DFT results

Task: estimate the DD-RSH-CAM result for Cr on Ca's site in CaF2 [Fm-3m] (remark: this charge state isn't settled).
Answer: r_min(Cr–F), charge state q = +3 1.83 Å, off-center displacement of Cr (charge state +3) 0.27 Å, r_min(Cr–F), charge state q = +2 1.81 Å, off-center displacement of Cr (charge state +2) 0.26 Å, r_min(Cr–F), charge state q = +1 1.94 Å and off-center displacement of Cr (charge state +1) 0.00 Å